Computed values

Crystal, System, Theory, Remark, Result
amorphous HfO2 with 6.7 OH per nm², "reaction [C4H9S]* + Y(MeCp)3 → MeCp* + [C4H9S]Y(MeCp)2 (Y(MeCp)3 = tris(methylcyclopentadienyl)yttrium) at a full inhibitor layer of butanethiol (bound by BuSH + OH* → C4H9S* + H2O; 3.3 per nm²), less one molecule per cell,, 1.19 nm² cell", r2SCAN+rVV10, "not checked against measurements; from a constrained structure, not a true saddle; one patch of a glass that a learned potential made; the constraint may raise the top; the products lie above the transition state", transition-state energy (relative to the separated reactants) 0.96 eV
bare molybdenum(110), "Mo(CO)6 adsorbed on a full inhibitor layer of hexafluoroacetylacetone (enol) (bound by Hhfac → C5HO2F6* + ½ H2; 2.6 per nm²), less one molecule per cell,, 1.54 nm² periodic slab model", transition-state theory on optB88-vdW//r2SCAN+rVV10, not checked against measurements; with estimated vibrations, log10 of the rate constant of molecular desorption in s⁻¹ (150 °C) 7.1; log10 of the rate constant of molecular desorption in s⁻¹ (250 °C) 9.7; log10 of the rate constant of molecular desorption in s⁻¹ (350 °C) 11.4
"bare WC(0001), ending in W", "reaction Mo(CO)6 → Mo(CO)5* + CO*, 0.88 nm² cell", RPBE//r2SCAN+rVV10, not checked against measurements, "reaction energy (from the separated reactants to the adsorbed products, with the surface annealed) -2.39 eV"
"W(110), with half a layer of O in threefold hollows (2×1)", "bis(cyclopentadienyl)ruthenium adsorbed, 1.13 nm² cell", RPBE//r2SCAN+rVV10, not checked against measurements, molecular adsorption energy (negative if bound) 0.35 eV
amorphous Al2O3 with 7.2 OH per nm², "reaction C4H11O3Si* + H2 → Si(nBu)(OH)3 + H* at a full inhibitor layer of butyltrihydroxysilane (bound by Si(nBu)(OH)3 + OH* → SiC4H11O3* + H2O; 3.6 per nm²), 1.11 nm² cell", r2SCAN+rVV10, this method missed its lab check on layers' densities and losses; one patch of a glass that a learned potential made; the slab has a lower form, activation barrier (from the adsorbed state) 2.19 eV; transition-state energy (relative to the separated reactants) 2.18 eV; reaction energy (from the separated reactants to the adsorbed products) 1.70 eV; reaction energy (from the separated reactants to the separated products) 2.95 eV; desorption energy of the gaseous product 1.25 eV
clean TiN (100) facet, "reaction [CH3O]* + Mo(cht)(CO)3 → [CH3O]Mo(cht)(CO)2* + CO (Mo(cht)(CO)3 = tricarbonyl(cycloheptatriene)molybdenum) at a full inhibitor layer of trimethoxy(propyl)silane (bound by Si(nPr)(OMe)3 → SiC5H13O2* + CH3O*; 1.7 per nm²), less one molecule per cell,, 1.78 nm² periodic slab model", rev-vdW-DF2//r2SCAN+rVV10, not checked against measurements; a spectator ligand has slipped on or left its metal, reaction energy (from the separated reactants to the adsorbed products) -0.42 eV
a-SiO₂ with a surface OH coverage of 4.1 per nm², "reaction O-[C6H15Si]* + HfCl4 → O-HfCl3* + [C6H15Si]Cl at a full inhibitor layer of (tert-butyl)(dimethylamino)dimethylsilane (bound by SiMe2(tBu)(NMe2) + H* → SiC6H15* + C2H7N; 2.1 per nm²), less one molecule per cell,, 1.45 nm² periodic slab model", HSE06-D3(BJ)//r2SCAN+rVV10, not checked against measurements; one patch of a glass that a learned potential made; the slab has a lower form, transition-state energy (relative to the separated reactants) 1.05 eV; activation barrier (from the adsorbed state) 2.31 eV; reaction energy (from the separated reactants to the adsorbed products) -0.40 eV; reaction energy (from the separated reactants to the separated products) 0.18 eV
"amorphous MoO3 with 4.1 OH per nm² (a model of molybdenum's native oxide), carrying the product of Mo(MeCp)(CO)2(NO) → Mo(MeCp)(CO)(NO)* + CO", "H2 adsorbed, 1.46 nm² periodic slab model", HSE06-D3(BJ)//r2SCAN+rVV10, not checked against measurements; its electronic state is in doubt; one patch of a glass that a learned potential made; the precursor's own reaction is doubtful, molecular adsorption energy (negative if bound) -0.12 eV